1. gaseous TiCp(NMe2)3, name: (cyclopentadienyl)tris(dimethylamido)titanium: binary-encounter-Bethe (BEB) theory on Hartree-Fock orbitals with an ωB97M-V threshold (remark: not checked against measurements; Hartree-Fock's electronic state may differ from DFT's) maximum total electron-impact ionization cross section 37.7 Å², electron kinetic energy at the ionisation cross-section peak (E_peak) 76 eV
2. gaseous SiF(NH3), name: amminefluorosilicon: binary-encounter-Bethe (BEB) theory on Hartree-Fock orbitals with an ωB97M-V threshold (remark: not checked against measurements) maximum total electron-impact ionization cross section 7.94 Å², electron kinetic energy at the ionisation cross-section peak (E_peak) 66 eV
3. gaseous SOF2, name: thionyl fluoride: binary-encounter-Bethe (BEB) theory on Hartree-Fock orbitals with an ωB97M-V threshold (remark: not checked against measurements) maximum total electron-impact ionization cross section 5.48 Å², electron kinetic energy at the ionisation cross-section peak (E_peak) 111 eV
4. gaseous Ru(CO)3(OH2), name: aquatricarbonylruthenium: binary-encounter-Bethe (BEB) theory on Hartree-Fock orbitals with an ωB97M-V threshold (remark: not checked against measurements; Hartree-Fock's electronic state may differ from DFT's) maximum total electron-impact ionization cross section 16.3 Å², electron kinetic energy at the ionisation cross-section peak (E_peak) 88 eV
5. gaseous Cd(OH)2, name: dihydroxocadmium: binary-encounter-Bethe (BEB) theory on Hartree-Fock orbitals with an ωB97M-V threshold (remark: not checked against measurements) maximum total electron-impact ionization cross section 7.99 Å², electron kinetic energy at the ionisation cross-section peak (E_peak) 96 eV
6. gaseous SbBr, name: antimony monobromide: binary-encounter-Bethe (BEB) theory on Hartree-Fock orbitals with an ωB97M-V threshold (remark: not checked against measurements) maximum total electron-impact ionization cross section 9.26 Å², electron kinetic energy at the ionisation cross-section peak (E_peak) 52 eV
7. gaseous Ag(PMe3), name: (trimethylphosphine)silver: binary-encounter-Bethe (BEB) theory on Hartree-Fock orbitals with an ωB97M-V threshold (remark: not checked against measurements; Hartree-Fock's electronic state may differ from DFT's) maximum total electron-impact ionization cross section 17.5 Å², electron kinetic energy at the ionisation cross-section peak (E_peak) 70 eV
8. gaseous BMe3(PH3), name: trimethyl(phosphine)boron: binary-encounter-Bethe (BEB) theory on Hartree-Fock orbitals with an ωB97M-V threshold (remark: not checked against measurements) maximum total electron-impact ionization cross section 15.9 Å², electron kinetic energy at the ionisation cross-section peak (E_peak) 69 eV
9. gaseous Ti(NEt2), name: (diethylamido)titanium: binary-encounter-Bethe (BEB) theory on Hartree-Fock orbitals with an ωB97M-V threshold (remark: not checked against measurements; its ionization threshold is unsure; Hartree-Fock's electronic state may differ from DFT's; a ground state's spin is unsure) maximum total electron-impact ionization cross section 17.6 Å², electron kinetic energy at the ionisation cross-section peak (E_peak) 70 eV
10. gaseous BBr2(SH), name: dibromo(sulfanyl)borane: binary-encounter-Bethe (BEB) theory on Hartree-Fock orbitals with an ωB97M-V threshold (remark: not checked against measurements) maximum total electron-impact ionization cross section 13.0 Å², electron kinetic energy at the ionisation cross-section peak (E_peak) 64 eV
11. gaseous MoH2F4, name: tetrafluorodihydridomolybdenum: binary-encounter-Bethe (BEB) theory on Hartree-Fock orbitals with an ωB97M-V threshold (remark: not checked against measurements; Hartree-Fock's electronic state may differ from DFT's) maximum total electron-impact ionization cross section 8.04 Å², electron kinetic energy at the ionisation cross-section peak (E_peak) 116 eV
12. gaseous Ti(GeH3)Cl3, name: trichloro(germyl)titanium: binary-encounter-Bethe (BEB) theory on Hartree-Fock orbitals with an ωB97M-V threshold (remark: not checked against measurements; Hartree-Fock's electronic state may differ from DFT's) maximum total electron-impact ionization cross section 16.2 Å², electron kinetic energy at the ionisation cross-section peak (E_peak) 70 eV
13. gaseous Rh(C4H6), name: (butadiene)rhodium: binary-encounter-Bethe (BEB) theory on Hartree-Fock orbitals with an ωB97M-V threshold (remark: not checked against measurements; Hartree-Fock's electronic state may differ from DFT's) maximum total electron-impact ionization cross section 16.1 Å², electron kinetic energy at the ionisation cross-section peak (E_peak) 74 eV
14. gaseous dmap, name: 1-dimethylamino-2-propoxyl radical: binary-encounter-Bethe (BEB) theory on Hartree-Fock orbitals with an ωB97M-V threshold maximum total electron-impact ionization cross section 16.1 Å²
15. gaseous Zr(OEt)3, name: triethoxozirconium: binary-encounter-Bethe (BEB) theory on Hartree-Fock orbitals with an ωB97M-V threshold (remark: not checked against measurements; Hartree-Fock's electronic state may differ from DFT's) maximum total electron-impact ionization cross section 25.0 Å², electron kinetic energy at the ionisation cross-section peak (E_peak) 80 eV
16. gaseous AsCl2(OtBu), name: (tert-butoxy)dichloroarsine: binary-encounter-Bethe (BEB) theory on Hartree-Fock orbitals with an ωB97M-V threshold (remark: not checked against measurements) maximum total electron-impact ionization cross section 20.6 Å², electron kinetic energy at the ionisation cross-section peak (E_peak) 76 eV